Ti2Mn4Al3 (#164) / r2SCAN / density: 5.15 g/cm³ / energy above competing phases: 23 meV/atom / cohesive energy: 3.99 eV/atom / states at Fermi level: 0.46 per eV per atom
VMn3P4 (Pm) / r2SCAN / growth of the moments for 1% more volume: 2.20 %
(012) HgIn2Te2 surface (#11) / r2SCAN / surface energy: 0.24 J/m2
CaZn2O3 (#44) / r2SCAN / bulk modulus: 117 GPa